Calculated properties

r²SCAN predicts that DyPN2 (Pmmn) has a 5d orbital population per Dy atom (occupied states) of 1.4, a centroid of the occupied Dy 5d PDOS (E_VBM = 0) of -3.59 eV, a 3p orbital population per P atom (occupied states) of 2.1, a centroid of the occupied P 3p PDOS (E_VBM = 0) of -4.37 eV, a 2p orbital population per N atom (occupied states) of 4.2 and a centroid of the occupied N 2p PDOS (E_VBM = 0) of -3.28 eV. HSE06 gives KCu4MgV3O13 (P2_1/m) a theoretical VBM–CBM gap of 3.28 eV. r²SCAN predicts that Rb2SrPuO4 (P2/m) has a hole effective mass at 7° from [10−1] of 7.3 m_0 and a hole effective mass at 2° from [101] of 48 m_0. r²SCAN+U+rVV10 gives Rb2CdNiCl6 (R-3m) a 4p orbital population per Rb atom (occupied states) of 6.0, a centroid of the occupied Rb 4p PDOS (E_VBM = 0) of -8.91 eV, a 4d orbital population per Cd atom (occupied states) of 10, a centroid of the occupied Cd 4d PDOS (E_VBM = 0) of -6.94 eV, a 3d orbital population per Ni atom (occupied states) of 8.3 and a centroid of the occupied Ni 3d PDOS (E_VBM = 0) of -3.11 eV. r²SCAN+rVV10 predicts that C7H7IN2O3 (P-1) has a C44 of 13.7 GPa, a C55 of 13.9 GPa, a C66 of 9.0 GPa, a C14 of -7.7 GPa, a C15 of 5.9 GPa and a C16 of -2.6 GPa. r²SCAN gives Sc3PTe2 (C2/m) a position of the reflectivity dip of 500 nm and a R_min at the reflectivity dip of 28 %. r²SCAN+U predicts that RbK2PuF6 (P2_1/c) has a magnetization M of 0.50 μB/atom. r²SCAN shifted to the HSE06 gap predicts that KTl2Np3O12 (R-3m) has a n_o(589 nm) of 2.42 and a c-axis refractive index at 589 nm of 2.24.